Calculated properties

- MnNbSb2 in P-3m1: GGA-PBE net magnetic moment μ 0.89 μB per atom